r²SCAN predicts that B3CoMn in Cmcm, #63 has an unsigned quadrupole coupling constant (QCC) of Co of 11.3 MHz and a highest pure quadrupole resonance frequency of cobalt of 2.22 MHz.